| Crystal | Case | Functional | Remark | Vertical level above valence band of GaN (charge 0 to +1) [eV] | Relaxation energy after the vertical transition (charge 0 to +1) [eV] | Mass-weighted displacement ΔQ between the charge states (+1/0) [amu^½ Å] |
|---|---|---|---|---|---|---|
| Si on Ga's site near the interface of SiO2 on the polar faces of GaN | 3.3 Å into the GaN from interface 1, the Ga face, (0001), of GaN against SiO2, at a site bonded to 4 N | hybrid DFT (HSE06) | one site in one model; this method missed its lab check | 1.85 | 1.09 | 3.8 |